Calculations on the band of the symmetric Hf-N stretch of N bonded to two C and Hf (mixed with the rock of CH3 bonded to N; symmetric N-C stretch of CH3 bonded to N; one mode per cell) at the reacting site after the step La-O-H* + Hf(NMe2)4 → La-O-Hf(NMe2)3* + HNMe2 (earlier: LaCp3 binds at O-H and loses Cp as CpH, then H2O replaces the grafted group's Cp with OH, releasing CpH (twice)) on (101)-oriented alpha-cristobalite SiO2 with 4.9 Q3 Si-OH surface sites per nm² (cell covering 1.6 square nanometres) with DFT (PBEsol) (remark: not checked against measurements; another conformer than in r2SCAN+rVV10; other bonds also changed, which the equation doesn't show; the product may have lower forms) yield an infrared intensity per cell for polarization perpendicular to the surface of 4.1 km/mol.